First-principles data

Calculations on Ag<sub>3</sub>Rh (P6<sub>3</sub>/mmc) with HISS+SOC yield a calculated band-gap energy of 0.00 eV.
With optB88-vdW, we obtain for Zr<sub>2</sub>Ir<sub>2</sub>BiSb (P-4m2) a calculated band-gap energy of 0.70 eV.
With r2SCAN0, we obtain for B<sub>5</sub>P<sub>3</sub>AsSb (R3m) a calculated band-gap energy of 1.46 eV.
Calculations on GdAlTe<sub>2</sub> (P1) with GGA-PBEsol yield a calculated band-gap energy of 0.00 eV.
With DFT-LDA, we obtain for LiTiCu<sub>4</sub> (F-43m) (lattice parameters set to LiZrCu<sub>4</sub> values) a calculated band-gap energy of 0.00 eV.
With GGA-PBEsol, we obtain for rocksaline MgMoN<sub>2</sub> (ε<sub>biax</sub> = +4.5% in the (10-10) plane, all other strains zero) a calculated band-gap energy of 0.63 eV.
Calculations on BaSrBiF (P4/nmm) (lattice parameters set to BaCaBiF values) with HSEsol yield a calculated band-gap energy of 1.14 eV.
With GGA-PBEsol, we obtain for Cs<sub>2</sub>Rb<sub>2</sub>Au<sub>2</sub>HCl (P2/m) a calculated band-gap energy of 1.83 eV.
With HSE, we obtain for MgCdHg<sub>2</sub>Te<sub>4</sub> (P-42m) a calculated band-gap energy of 1.08 eV.
Calculations on CsRb3Cu2O4 (Amm2) with PBEsol+DMFT yield a calculated band-gap energy of 1.55 eV.
Calculations on CdIn2SiN4 (I-42m) with HSE yield a calculated band-gap energy of 1.55 eV.
Calculations on TiIr4Pt (F-43m) with HSE yield a calculated band-gap energy of 0.00 eV.
With HSE, we obtain for ZrAgSi (P-6m2) a calculated band-gap energy of 0.00 eV.
With HSE, we obtain for LiNi<sub>2</sub>AsP (Cmcm) a calculated band-gap energy of 0.00 eV.
With HSEsol, we obtain for LiGaSeS (I212121) (-0.75% biaxial strain in the (001) plane) a calculated band-gap energy of 3.71 eV.
Calculations on Y<sub>2</sub>CuAl (Fm-3m) with HSE yield a calculated band-gap energy of 0.00 eV.